We ran PBEsol+SOC on cubic Cu$_4$AgNb (F$\bar{4}$3m, no. 216) and found that its mean density of states in a window of roughly ±0.2 eV centred on E$_F$ is 0.488 states/eV per atom.
We ran DFT-PBEsol on tetragonal BiLa$_2$As (P4/mmm, no. 123) (at 1.5 GPa) and found that its mean density of states in a window of roughly ±0.2 eV centred on E$_F$ is 0.121 states/eV per atom.
We ran DFT-HSE06 on cubic CrBaSe$_3$ (Pm$\bar{3}$m, no. 221) (remark: not the ground state) and found that its mean density of states in a window of roughly ±0.2 eV centred on E$_F$ is 0.335 states/eV per atom, its spin polarization near E$_F$ is 10.52 % and its largest single-site spin moment (m$_{max}$) is 2.942 Bohr magnetons.
When HfFeHg4 (F-43m) is calculated with vdW-DF2, the mean density of states in a window of roughly ±0.2 eV centred on E$_F$ is 0.590 states/eV per atom, the spin polarization near E$_F$ is -0.05 % and the largest single-site spin moment (m$_{max}$) is 2.753 Bohr magnetons.
We ran DFT-HSE06 on trigonal InCu$_3$AuCo (P3m1, no. 156) and found that its mean density of states in a window of roughly ±0.2 eV centred on E$_F$ is 0.277 states/eV per atom, its spin polarization near E$_F$ is -11.29 % and its largest single-site spin moment (m$_{max}$) is 2.020 Bohr magnetons.
We ran DFT (LDA) on CrB-type NbB and found that its mean density of states in a window of roughly ±0.2 eV centred on E$_F$ is 0.246 states/eV per atom and its average Fermi velocity is 5.843 10⁵ m/s.
We ran DFT-PBEsol on tetragonal Rh$_2$CrCa (P4/mmm, no. 123) and found that its mean density of states in a window of roughly ±0.2 eV centred on E$_F$ is 0.801 states/eV per atom, its average Fermi velocity is 3.161 10⁵ m/s, its spin polarization near E$_F$ is 36.65 %, its largest single-site spin moment (m$_{max}$) is 1.921 Bohr magnetons, its MCA energy (positive for easy-axis anisotropy) is 0.067 meV atom⁻¹ and its E$_{MCA}$/V (easy axis positive) is 0.681 MJ/m³.
When Au4Ga3Bi3 (P3m1) (+0.5% biaxial strain in the (0001) plane) is calculated with r2SCAN+SOC, the mean density of states in a window of roughly ±0.2 eV centred on E$_F$ is 0.390 states/eV per atom.